Simulation summary

## C4H4ILiO5 (P21/c)
r²SCAN+rVV10 results
conduction-band effective mass: 3.80 m_e

## VRhGe (Pnma)
r2SCAN results
mean atoms-in-molecules (AIM) charge on V: 1.13 e
mean atoms-in-molecules (AIM) charge on Rh: -0.89 e
mean atoms-in-molecules (AIM) charge on Ge: -0.24 e

## RbKZn2As2 (P-3m1)
r²SCAN+rVV10 results
per-atom electron population of the occupied As(4s) states: 1.8
occupied As 4s band center relative to the valence band maximum: -10.42 eV
per-atom electron population of the occupied As(4p) states: 4.7
occupied As 4p band center relative to the valence band maximum: -2.05 eV

## Ba2(ClO2)4·7H2O (C2/c)
r²SCAN+rVV10 shifted to the HSE06 gap results
refractive index in the long-wavelength limit: 1.65
ion-clamped dielectric constant: 2.72
real refractive index (589 nm): 1.67
birefringence in the long-wavelength limit: 0.090
birefringence at 589 nm: 0.095
Abbe value: 52

## ScZr4In5 (P4/mmm)
r2SCAN results
minimum Zr–In interatomic distance: 3.13 Å
minimum Sc–In interatomic distance: 3.14 Å

## C8H6Cl3NO (Pc)
r²SCAN+rVV10 results
elastic modulus c11: 18.9 GPa
elastic modulus c12: 6.6 GPa
elastic modulus c13: 6.7 GPa
elastic modulus c22: 33.1 GPa
elastic modulus c23: 14.1 GPa
elastic modulus c33: 31.9 GPa

## NaLiBaSn (F-43m)
r2SCAN results
wavelength of the dip in reflectivity: 660 nm
reflectance at the dip minimum: 39 %

## La3NiPt3 (Imm2)
r2SCAN results
ħω_p: 3.23 eV
Fermi velocity vF (rms): 3.55 ×10⁵ m/s
interconnect figure of merit ρλ: 18.5 ×10⁻¹⁶ Ω m²
minimum unscreened plasma frequency: 2.17 eV
ħω_p (max): 3.67 eV
resistivity–mean free path product along the best axis: 15.0 ×10⁻¹⁶ Ω m²

## LiPbClF2 (Cmcm)
r2SCAN results
per-atom electron population of the occupied F(2p) states: 5.7
occupied F 2p band center relative to the valence band maximum: -3.07 eV

## Pd5AuAl3 (P63/mcm)
r2SCAN results
ε″ (interband, 0.5 eV): 63
ε″ (interband, 0.75 eV): 37
ε″ (interband, 1 eV): 35
ε″ (interband, 1.25 eV): 31
ε″ (interband, 1.5 eV): 17
ε″ (interband, 2 eV): 9.7

## Y2Cu2O2TeSe (P4mm)
r2SCAN results
mean Y Bader volume: 13.7 Å3
mean Cu Bader volume: 13.7 Å3
mean O Bader volume: 13.0 Å3
mean Te Bader volume: 33.0 Å3
mean Se Bader volume: 26.1 Å3

## lead sulfocyanate (Pb(SCN)2) (C2/c)
r²SCAN+rVV10 shifted to the HSE06 gap results
refractive index (589 nm, 21° from c): 2.00
refractive index for 589 nm light polarised at an angle of 19° to the a-axis: 2.58
refractive index nb at 589 nm: 2.75

## ZrTi2Zn (P4/mmm)
r2SCAN results
modulus of rigidity (G): 48.0 GPa
tensile modulus: 122 GPa
Poisson's coefficient ν: 0.27
ρ_calc: 5.90 g/cm3
bulk modulus B: 86.6 GPa
universal anisotropy index A^U: 1.5

## BaCu2Sb2 (I4/mmm)
r2SCAN results
CIELAB lightness: 74
colour parameter a*: 0.00
color parameter b*: 1
CIELAB chroma: 1

## Sr2Cu3GaAl4 (P-4m2)
r2SCAN results
per-atom electron population of the occupied Cu(3d) states: 9.7
occupied Cu 3d band center relative to the Fermi level: -3.29 eV
per-atom electron population of the occupied Ga(4s) states: 1.1
occupied Ga 4s band center relative to the Fermi level: -6.77 eV
per-atom electron population of the occupied Ga(4p) states: 2.6
occupied Ga 4p band center relative to the Fermi level: -3.04 eV

## Co2GaAl (P4/mmm)
r2SCAN results
CIELAB lightness: 77
colour parameter a*: 0.00
color parameter b*: 11
CIELAB chroma: 11

## Mg2InAl (Pmmm)
r2SCAN results
CIELAB lightness: 93
colour parameter a*: 0.00
color parameter b*: -2
CIELAB chroma: 2

## Ta2GaC MAX phase
r2SCAN results
remark: metallic, and in good metals electrons carry most of the heat
Wiedemann–Franz estimate of κe at T = 300 K: 38 W m⁻¹ K⁻¹
ratio of bulk to shear moduli (K/G): 1.73
longitudinal speed of sound: 5.36 km/s
shear sound velocity: 3.06 km/s
average elastic wave velocity vm: 3.40 km/s
Debye temp.: 419 K
minimum lattice thermal conductivity: 1.1 W m⁻¹ K⁻¹

## Ba2ZrTaS6 (P21/c)
r2SCAN results
ρλ product along the least favorable axis: 32.9 ×10⁻¹⁶ Ω m²

## K2SmHoTe4 (P2/m)
r²SCAN+rVV10 results
atomic volume: 35 Å³ per atom

## Ba6Au3In (P21/m)
r2SCAN results
per-atom electron population of the occupied In(5p) states: 3.1
occupied In 5p band center relative to the Fermi level: -0.73 eV

## RbV2Br6 (C2/m)
r²SCAN+U+rVV10 results
elastic modulus c46: -4.4 GPa

## In2Hf3Se6 (C2/m)
r²SCAN+rVV10 results
In 5s PDOS at EF (states/eV/In atom): 0.023
In 5p PDOS at EF (states/eV/In atom): 0.19
Hf 5d PDOS at EF (states/eV/Hf atom): 0.89
Se 4p PDOS at EF (states/eV/Se atom): 0.087

## NaPuCl5 (C2/c)
r²SCAN+U results
magnetisation μ0M: 0.23 T

## Tl2PbMgO6 (R3)
HSE06 results
computed min. direct gap: 1.31 eV
computed energy gap including spin-orbit interaction: 1.27 eV
computed minimum vertical band gap in the presence of SOC: 1.29 eV

## Rb2CrSnCl6 (C2/m)
r²SCAN+U+rVV10 results
computed bandgap: 1.0 eV

## ZrInSn2 (P4/mmm)
r2SCAN results
R at λ = 450 nm: 57 %
R at λ = 550 nm: 65 %
R at λ = 633 nm: 68 %
R at λ = 650 nm: 68 %

## RaMn2O(PO4)2 (C2)
r²SCAN+U results
E_above_hull: 26 meV/atom
ρ_calc: 4.72 g/cm3
ΔHf (incl. SOC): -2.549 eV per atom

## CeTm3S6 (P21/m)
HSE06 results
remark: 4f levels left out
computed min. direct gap: 1.81 eV

## Li2ZnSn (Fm-3m)
r2SCAN results
Fermi-level DOS including spin-orbit effects: 0.25 per eV per atom

## Ca2NI (P63/mmc)
r²SCAN shifted to the HSE06 gap results
direct absorption onset at α = 1 μm⁻¹: 3.45 eV
computed excess of the optical onset over the energy gap: 0.04 eV
direct absorption onset at α = 10 μm⁻¹: 3.72 eV
coefficient of direct absorption for 589 nm light: 0.00 per μm
theoretical maximum power conversion efficiency of a 0.5 μm thick solar cell from direct absorption: 1.4 %

## L21 TiMnCo2
r2SCAN results
total magnetic moment per atom: 1.3 μB/atom